First-principles data

According to OFR2, PbSiGe16C2 (space group Pm) (remark: doubtful: it includes the strain energy of another functional's geometry) has a formation energy referenced to the R3m phases of SiGe8C and PbGe8C of 6.516 meV atom⁻¹.